Q: What does PBE+D3(BJ) give for a neutral As-on-Al antisite (As_Al) in Ga5AlAs6 (space group R3) (48-atom supercell, referenced to the pure elements) (remark: doubtful: it includes the strain energy of another functional's geometry)?
A: The energy of formation is 2.09 eV.

Task: estimate the PBE result for a neutral I vacancy in Cs3RbBr2I2 (space group R-3m) (32-atom cell, from the pure elements) (remark: doubtful: it includes the strain energy of another functional's geometry).
Answer: energy of formation 3.56 eV

Q: What does PET-OMat-S+D3(BJ) (machine-learned potential) give for a neutral Ga-on-Se antisite (Ga_Se) in Ga4SeS3 (space group P3m1) (32-atom supercell, referenced to the pure elements)?
A: The energy of formation is 2.91 eV.

Q: What does PBE give for a neutral N interstitial (N_i) in L12 ScPt3 (space group Pm-3m) (32-atom host supercell, Pt-rich regime)?
A: The energy of formation is 2.14 eV.